First-principles data

| crystal | space group | system | method | result |
|---|---|---|---|---|
| Sc3In2Al | No. 123 | - | HSE12 | density of states N(E) averaged over approximately E_F ± 0.4 eV 0.505 states/eV per atom |
| GeTiTe3 | - | neutral Te-site vacancy in a sheet, 30-atom cell | r²SCAN | density of states N(E) averaged over approximately E_F ± 0.4 eV 0.278 states/eV per atom; spin polarization near the Fermi level 74.36 %; total spin magnetic moment of the cell 5.995 μ_B; highest spin moment of any atom 1.042 μ_B |